Computed values

r2SCAN+rVV10 predicts that a-Sb43Se28Si19Te10 (remark: a learned potential made the glass; this method failed its lab check; its conductivities tend to be low) has an Allen–Feldman thermal conductivity κAF at T = 600 K of 0.136 W/m·K.
r2SCAN+rVV10 predicts that a-SiO2-Al2O3 (molar ratio 96.9:3.1) (remark: a learned potential made the glass; the cells have voids; this method failed its lab check; its conductivities tend to be low) has an Allen–Feldman thermal conductivity κAF at T = 600 K of 1.13 W/m·K.
r2SCAN+rVV10 gives amorphous Zn33Ga30In23Al14 oxide (remark: a learned potential made the glass; this method failed its lab check; its conductivities tend to be low) an Allen–Feldman thermal conductivity κAF at T = 600 K of 0.843 W/m·K.
r2SCAN+rVV10 predicts that amorphous As31Ge16Se53 (remark: a learned potential made the glass; this method failed its lab check; its conductivities tend to be low) has an Allen–Feldman thermal conductivity κAF at T = 100 K of 0.131 W/m·K, an Allen–Feldman thermal conductivity κAF at T = 150 K of 0.140 W/m·K, an Allen–Feldman thermal conductivity κAF at T = 200 K of 0.144 W/m·K, an Allen–Feldman thermal conductivity κAF at T = 250 K of 0.145 W/m·K, an Allen–Feldman thermal conductivity κAF at T = 400 K of 0.148 W/m·K and an Allen–Feldman thermal conductivity κAF at T = 500 K of 0.148 W/m·K.